wurtzite ZnO doped with 8.33% Ca on the cation sites ((0001) thin film under -1% biaxial strain, one quasirandom Zn44Ca4O48 supercell) was studied in r2SCAN+rVV10, where its effective number of nearest neighbors of Zn equals 4.0, its mean bond length of zinc atoms equals 1.965 angstrom, its effective number of nearest neighbors of Ca equals 4.0, its mean bond length of calcium atoms equals 2.190 angstrom, its effective number of nearest neighbors of O equals 3.9 and its mean bond length of oxygen atoms equals 1.973 angstrom.
Within r2SCAN+rVV10, Ca in place of Ba at the 180° domain wall on (100) in tetragonal BaTiO3 (with a and b clamped to SrTiO3, charge 0, defect at (0, 0, 0) of the non-polar parent's cell, one defect per 65 Å² of wall, wall moving held flat) (remark: not checked against measurements) is found to have an Eb of the pristine domain wall (same wall area) of 0.296 eV.
the transition state (TS) of MoO2Br2(g) + SiH(NH2)3(g) → MoH(O)2Br(g) + SiBr(NH2)3(g) (singlet path; second reactant: a molecular model of a hydride on nitride; surface modeled: silicon nitride) was studied in ωB97X-V (remark: another of the model's groups binds in the highest saddle, which may lie too low), where its breaking molybdenum–bromine bond distance equals 2.86 angstrom, its Mayer bond order for the Mo-Br bond being cleaved equals 0.44, its breaking silicon–hydrogen bond distance equals 1.72 angstrom, its Mayer bond order for the Si-H bond being cleaved equals 0.42, its length of the forming Mo–H bond equals 1.81 angstrom and its Mayer's bond order for the nascent molybdenum-hydrogen bond equals 0.50.
the aqueous cleavage of the Si-Si bond of SiH(OH)-SiH2 in the ring SiH(OH)(SiH2)3 (a cluster model of amorphous silicon) by HF (associative pathway, 3 additional explicit waters, etchant concentration 1 mol/L) was studied in LC-ωPBE-D3(BJ)/SMD//B3LYP-D4 (remark: this method missed its lab check), where its ΔG(separated reactants → reactant complex) at 25 °C equals 20.0 kJ/mol, its Gibbs free energy of the first transition state (Si-F bond formation and H transfer) relative to the separated reactants at 25 °C equals 57.0 kJ/mol, its free-energy difference at 25 °C (first intermediate, an adduct, minus separated reactants) equals 46.0 kJ/mol, its G_rel of the second TS (Si–Si bond rupture, 25 °C, zero at the isolated reactants) equals 65.2 kJ/mol, its relative free energy of the bond-cleaved second intermediate bearing a new group on its center (25 °C, sum of isolated reactants set to zero) equals 29.0 kJ/mol and its ΔG of the product complex vs. separated reactants (25 °C) equals -128.6 kJ/mol.
the reactant complex for gas-phase abstraction from AlF3 by SiCl3 to give AlF2 and SiCl3F (calculated as a doublet) was studied in ωB97X-D3(BJ), where its aluminum–fluorine distance for the bond that the reaction cleaves equals 1.68 angstrom, its Al-F Mayer bond order (bond broken by the reaction) equals 0.96, its Si–F separation for the bond created by the reaction equals 2.62 angstrom and its MBO(Si–F) for the bond formed during the reaction equals 0.10.
the reaction Si2* → 2 Si* on Ru/Si-terminated CsCl-type RuSi(110) was studied in harmonic transition-state theory on RPBE//rev-vdW-DF2, where its log10(kf/s⁻¹) at 200 °C equals 4.5, its log10(kf/s⁻¹) at 300 °C equals 6.1, its log10(kf/s⁻¹) at 400 °C equals 7.1 and its lg(k_rev/s⁻¹) at 300 °C, site-normalised, unit coverages equals 8.6.
Within LDA, wurtzite Al0.67Sc0.33N doped with 16.7% La on the cation sites ((0001) thin film under 0% biaxial strain, one quasirandom Al24Sc16La8N48 supercell) (remark: the same calculation in r2SCAN+rVV10 missed its lab check) is found to have a kt2 (electromechanical coupling) of 16.2 %.
Within r2SCAN+rVV10, ZrO2 (polar orthorhombic Pca2₁) doped with Er on 6.25% of the cation sublattice and charge-balanced by vacancies on 1.56% of O sites ((111) thin film under 0% biaxial strain, one quasirandom Zr30Er2O63 supercell) (remark: not checked against measurements) is found to have an a-axis lattice parameter of 5.274 angstrom, a lattice constant b of 5.076 angstrom and a lattice constant c of 5.116 angstrom.
Within LDA, perovskite BaTiO3:Sc,Ta (1 Sc_Ti + 1 Ta_Ti per 8 f.u.) (most stable configuration found, fully relaxed, monoclinic Cm, pseudocubic a ≤ b ≤ c) (remark: not checked against measurements; the cell is polar, so this may be a frozen ferroelectric's response; includes local shifts around the defects) is found to have an ionic dipole moment per unit volume from formal charges of 15.7 μC/cm2.
Within ωB97M(2) with measured sublimation enthalpies and rev-vdW-DF2's formation energy of the solid, the reaction Ru(acac)2(CO)2(g) + 4 [AlH(CH3)2]2(g) → RuAl6(s) + 2 Al(acac)(CH3)2(g) + 2 CO(g) + 4 H2(g) + 12 CH3(g) (acac: acetylacetonate) (remark: the same calculation in ωB97M-V missed its lab check) is found to have an enthalpy of reaction at 298 K of 18.64 eV.
the reaction HBr* → Br* + H* on Si-terminated C54-TiSi2(111) precovered with 18.4 Si per nm² (surface cell area 1.36 nm²) was studied in optB88-vdW//rev-vdW-DF2 (remark: the same calculation in rev-vdW-DF2 missed its lab check on clean surfaces' barriers; the surface itself rearranges; the layer rearranges into a lower form than its reference; the layer is metastable; a lower path, on which other bonds change too, may exist; the clean surface's value is doubtful), where its ETS(covered) − ETS(clean), both relative to the gas phase equals -0.19 eV.
a Ge dangling bond backed by two Si and one Ge near the interface of SiO2 on relaxed Si0.75Ge0.25(001) (0.9 Å into the Si0.75Ge0.25 from interface 1, total charge 0, reaction: Ge• + H2 → Ge-H + H) was studied in r2SCAN+rVV10 + transition-state theory with a kT/h prefactor (remark: one path at one site in one model; the released atom ends up bonded, not free; an end point may not be fully relaxed; the same calculation in HSE06 missed its lab check), where its base-10 logarithm of the zero-point-corrected forward rate in s⁻¹ at 125 °C equals -1.8, its base-10 logarithm of the zero-point-corrected forward rate in s⁻¹ at 400 °C equals 4.4, its log10 of the reverse-reaction rate per second with zero-point vibrational energy correction, 125 °C equals 7.8 and its log10 of the reverse-reaction rate per second with zero-point vibrational energy correction, 400 °C equals 10.1.
H at the Σ3(112)[1-10] symmetric tilt GB in fcc Cu (interstitial, 3.19 solute atoms/nm²) was studied in LAK + Landauer transport (remark: the same calculation in r2SCAN missed its lab check on pure metals' clean boundaries; may not be converged), where its segregation-induced change in GB specific resistance equals 0.088 fΩ m², its specific resistance equals 0.197 fΩ m², its average electron reflection coefficient equals 18.2 % and its conductance per area from the Landauer formula equals 0.9207 ×10¹⁵ S/m².
A hydroxyl's O at interstitial H (charge +1) in InGaZnO4 in the amorphous state was studied in LAK on r2SCAN geometries (remark: such values missed their lab check; a learned potential made the glass; some sites aren't minima in HSE06; some sites include a lasting rearrangement of the glass), where its mean magnitude of the ¹⁷O quadrupolar coupling constant C_Q over the 6 sites coordinated by 2 In and 1 Ga equals 5.45 MHz, its mean magnitude of the ¹⁷O quadrupolar coupling constant C_Q over the 4 sites coordinated by 2 In and 1 Zn equals 4.99 MHz, its size of the quadrupole coupling C_Q of ¹⁷O (mean over the 3 sites where it's bonded to 3 In) equals 6.17 MHz, its mean magnitude of the ¹⁷O quadrupolar coupling constant C_Q over the 8 sites coordinated by 1 In and 1 Ga equals 5.63 MHz, its size of the quadrupole coupling C_Q of ¹⁷O (mean over the 8 sites where it's bonded to 1 In, 1 Ga and 1 Zn) equals 5.64 MHz and its mean magnitude of the ¹⁷O quadrupolar coupling constant C_Q over the 4 sites coordinated by 1 In and 1 Zn equals 6.24 MHz.
the transfer of SiH from adsorbed cyclo[C(CH2CH3)(SiH)CHCHCHCH] to the Ni-terminated δ-Ni2Si(100) surface (axes b < a < c) to leave adsorbed ethylcyclopentadienyl was studied in harmonic transition-state theory on optB88-vdW//rev-vdW-DF2 (remark: the same calculation in rev-vdW-DF2 missed its lab check on barriers), where its log10(kf/s⁻¹) at 200 °C equals 6.6, its log10(kf/s⁻¹) at 300 °C equals 7.9, its log10(kf/s⁻¹) at 400 °C equals 8.8 and its lg(k_rev/s⁻¹) at 300 °C, site-normalised, unit coverages equals 5.6.
the electron-induced loss of a singly charged bromine cation from gas-phase NbO2Br leaving neutral NbO2 and 2 free electrons was studied in PBE0-D3(BJ)//ωB97X-D3(BJ) (remark: not checked against measurements), where its thermodynamic energy threshold E_thr at 0 K equals 15.80 eV.